Computed values

We ran PET-OMat-S (machine-learned potential) on the neutral gallium self-interstitial (Ga_{i}) in Y3In2Al2GaN8 in Cm (32-atom cell, from the pure elements) and found that its defect formation energy is 4.47 eV.

When neutral antimony on the indium site (Sb_{In}) in In2Ga4P3Sb3 in Pmm2 (24-atom cell, from the pure elements) is calculated with r2SCAN meta-GGA, the defect formation energy is 1.87 eV.

When neutral aluminum on the indium site (Al_{In}) (site 1 of 2) in In2Ga3AlSb6 in P3m1 (36-atom cell, from the pure elements) is calculated with DFT (PBEsol) (remark: doubtful: it includes the strain energy of another functional's geometry), the defect formation energy is -0.30 eV.

We ran DFT (PBE) on a neutral missing sulfur atom (v_{S}) (site 2 of 2) in NaS (disodium disulfide) in P31m (36-atom cell, S-rich) and found that its defect formation energy is 0.56 eV.

When neutral aluminum on the arsenic site (Al_{As}) (next to 3 Al and 1 Ga) in GaAl2PAs2 in P3m1 (under +1.5% of biaxial strain in the (0001) plane (on the ordered crystal's own axes), 24-atom cell, from the pure elements) is calculated with MACE-MPA-0+D3(BJ) (machine-learned potential), the defect formation energy is 2.34 eV.

We ran r2SCAN meta-GGA on a neutral Si vacancy in Ge3Si in P-6m2 (32-atom cell, Si-rich) and found that its defect formation energy is 2.51 eV.

We ran SevenNet-l3i5 (machine-learned potential) on a neutral Sc-on-Mg antisite in MgScAlO4 in R3m (28-atom cell, from the pure elements) and found that its defect formation energy is -0.16 eV.

We ran DFT (PBE) on a neutral hydrogen interstitial (H_{i}) in CdInGaSe4 in I-4 (35-atom cell, from the pure elements) (remark: doubtful) and found that its defect formation energy is 1.34 eV.

When a neutral Te vacancy (site 3 of 4) in BiSb3S2Te4 in Cm (30-atom cell, from the pure elements) is calculated with PBE+D3(BJ), the defect formation energy is 1.64 eV.

When neutral sulfur on the selenium site (S_{Se}) (site 1 of 2) in ordered WS1.5Se0.5 in P3m1 (36-atom cell, from the pure elements) is calculated with PBE+D3(BJ), the defect formation energy is -0.65 eV.

We ran MACE-MPA-0 (machine-learned potential) on neutral zinc on the zirconium site (Zn_{Zr}) in Zr3Cu2Zn in Fd-3m (24-atom cell, from the pure elements) and found that its defect formation energy is -0.02 eV.

When neutral indium on the phosphorus site (In_{P}) in InAl3AsPSb2 in Pmm2 (32-atom cell, from the pure elements) is calculated with DFT (PBE), the defect formation energy is 2.30 eV.

We ran SevenNet-0 (machine-learned potential) on a neutral O interstitial in PtPdSi in I-4m2 (under +3% of biaxial strain in the (001) plane, 24-atom cell, from the pure elements) and found that its defect formation energy is 0.43 eV.

When a neutral missing indium atom (v_{In}) (site 1 of 2) in In2GaAlO6 in R3 (40-atom cell, from the pure elements) is calculated with DFT (PBE), the defect formation energy is 7.81 eV.

When a neutral N vacancy (site 1 of 8) in Sn2HfGeSi2N8 in Pm (28-atom cell, from the pure elements) is calculated with MACE-MPA-0 (machine-learned potential), the defect formation energy is 0.95 eV.

We ran PET-OMat-S (machine-learned potential) on neutral manganese on the iridium site (Mn_{Ir}) in Mn3Ir in P6_3/mmc (24-atom cell, Ir-rich) and found that its defect formation energy is 1.22 eV.